Simulation summary

Q: What does HSE give for Sc-site Zr neighboring O-site N in C-type scandium oxide (most stable geometry for each charge state) (remark: the supercell may bias an open shell's anisotropy; not checked against measurements)?
A: The transition level above the valence band top at a hydrostatic volume change of -1.5% (+1/0) is 1.636 eV, the transition level above the valence band top at a hydrostatic volume change of +1.5% (+1/0) is 1.658 eV, the transition level above the valence band top at -2% biaxial strain in the (001) plane in the most favourable orientation (+1/0) is 1.619 eV, the transition level above the valence band top at +2% biaxial strain in the (001) plane in the most favourable orientation (+1/0) is 1.607 eV, the transition level above the valence band top at -1% strain under uniaxial stress along [110] in the most favourable orientation (+1/0) is 1.630 eV and the transition level above the valence band top at +1% strain under uniaxial stress along [110] in the most favourable orientation (+1/0) is 1.635 eV.

Q: What does HSE give for Ga on Zr's site next to a vacancy of O in monoclinic ZrO2 in P21/c (in its lowest form at each charge) (remark: the supercell may bias an open shell's anisotropy; not checked against measurements)?
A: The transition level above the valence band top at a hydrostatic volume change of -1.5% (+2/+1) is 0.451 eV, the transition level above the valence band top at a hydrostatic volume change of +1.5% (+2/+1) is 0.525 eV, the transition level above the valence band top at -2% biaxial strain in the (001) plane (+2/+1) is 0.424 eV, the transition level above the valence band top at +2% biaxial strain in the (001) plane (+2/+1) is 0.600 eV, the transition level above the valence band top at -1% strain under uniaxial stress along [100] (+2/+1) is 0.478 eV and the transition level above the valence band top at +1% strain under uniaxial stress along [100] (+2/+1) is 0.480 eV.

Q: What does HSE give for Si-site Ge neighboring O-site C in α-quartz silica in P3_221 (most stable geometry for each charge state) (remark: the supercell may bias an open shell's anisotropy; its two charges lie on unlike sites or axes; not checked against measurements)?
A: The transition level above the valence band top at a hydrostatic volume change of -1.5% (-1/-2) is 5.691 eV, the transition level above the valence band top at a hydrostatic volume change of +1.5% (-1/-2) is 5.709 eV, the transition level above the valence band top at -2% biaxial strain in the (001) plane (-1/-2) is 5.677 eV, the transition level above the valence band top at +2% biaxial strain in the (001) plane (-1/-2) is 5.712 eV, the transition level above the valence band top at -1% strain under uniaxial stress along [100] in the most favourable orientation (-1/-2) is 5.670 eV and the transition level above the valence band top at +1% strain under uniaxial stress along [100] in the most favourable orientation (-1/-2) is 5.692 eV.

Q: What does HSE give for Sn-site Zn neighboring Sn-site Nb in rutile tin dioxide (most stable geometry for each charge state) (remark: the supercell may bias an open shell's anisotropy; not checked against measurements)?
A: The transition level above the valence band top at a hydrostatic volume change of -1.5% (+1/0) is 0.413 eV, the transition level above the valence band top at a hydrostatic volume change of +1.5% (+1/0) is 0.447 eV, the transition level above the valence band top at -2% biaxial strain in the (001) plane (+1/0) is 0.453 eV, the transition level above the valence band top at +2% biaxial strain in the (001) plane (+1/0) is 0.426 eV, the transition level above the valence band top at -1% strain under uniaxial stress along [100] in the most favourable orientation (+1/0) is 0.438 eV and the transition level above the valence band top at +1% strain under uniaxial stress along [100] in the most favourable orientation (+1/0) is 0.436 eV.

Q: What does HSE give for Ga on As's site next to interstitial Li in zinc-blende GaAs in F-43m (in its lowest form at each charge)?
A: The transition level above the valence band top at a hydrostatic volume change of -1.5% (0/-1) is 0.408 eV, the transition level above the valence band top at a hydrostatic volume change of +1.5% (0/-1) is 0.409 eV, the transition level above the valence band top at -2% biaxial strain in the (001) plane in the most favourable orientation (0/-1) is 0.384 eV, the transition level above the valence band top at +2% biaxial strain in the (001) plane in the most favourable orientation (0/-1) is 0.314 eV, the transition level above the valence band top at -1% strain under uniaxial stress along [110] in the most favourable orientation (0/-1) is 0.389 eV and the transition level above the valence band top at +1% strain under uniaxial stress along [110] in the most favourable orientation (0/-1) is 0.390 eV.